| formula | space group | theory | result |
|---|---|---|---|
| Li7MnN4 | #137 | r2SCAN | electron effective mass in the ab plane 1.4 m0; electron effective mass along the c axis 48 m0 |
| Y4Co | #43 | r2SCAN | free-carrier plasma frequency 1.68 eV; √⟨v_F²⟩ 1.82 ×10⁵ m/s; ρλ 36.1 ×10⁻¹⁶ Ω m²; ωp,min 1.39 eV; Drude plasma energy (maximum over directions) 2.07 eV; ρλ along the most favorable axis 27.0 ×10⁻¹⁶ Ω m² |
| Sc6Rh5Au | #65 | r2SCAN | mean Sc Bader volume 10.2 Å³; mean Rh Bader volume 23.5 Å³; mean Au Bader volume 25.2 Å³ |
| Cr5Te6Se2 | #12 | r2SCAN | closest Cr–Se contact distance 2.48 Å; closest Cr–Te contact distance 2.73 Å |